DFT results

Task: estimate the DFT (r2SCAN) result for an O vacancy near the interface of Al2O3 on Ga-terminated GaSb(001) (0.2 Å into the amorphous Al2O3 from interface 1, the upper cation-terminated (001) face of GaSb against Al2O3, total charge +1, reaction: H in the O vacancy → the vacancy + H on a nearby anion) (remark: one path at one site in one model; the products have a lower arrangement; only H's modes are counted; not checked against measurements).
Answer: zero-point energy correction to the forward activation energy, with hydrogen -0.036 eV, zero-point correction to the forward migration or reaction barrier for ²H -0.026 eV, change in reverse barrier height due to zero-point energy, H case -0.179 eV, ZPVE correction to the reverse reaction barrier with D -0.126 eV, ΔZPE of reaction for H 0.142 eV and ZPE correction to the reaction energy (D) 0.101 eV

Task: estimate the DFT (r2SCAN) result for the arsenic dangling bond backed by one indium and two gallium atoms in the vicinity of the Al$_2$O$_3$/In$_{0.5}$Ga$_{0.5}$As(110) interface (1.0 Å into the In0.5Ga0.5As from interface 1, the upper (110) face of In0.5Ga0.5As against Al2O3, total charge 0, reaction: among the atoms of As• + HCl, a step that breaks As-Ga, Al-O, Al-O, Al-O, Al-Cl and O-H and forms As-Cl, Ga-O, Al-O, Al-H, O-Al, Al-O and Al-H) (remark: one path at one site in one model; a more direct path may be much lower; may include a change elsewhere in the stack; the reactants have a lower arrangement; only H's modes are counted, with one too many at the saddle; not checked against measurements).
Answer: zero-point energy correction to the forward activation energy, with hydrogen -0.169 eV, zero-point correction to the forward migration or reaction barrier for ²H -0.119 eV, change in reverse barrier height due to zero-point energy, H case -0.112 eV, ZPVE correction to the reverse reaction barrier with D -0.080 eV, ΔZPE of reaction for H -0.056 eV and ZPE correction to the reaction energy (D) -0.040 eV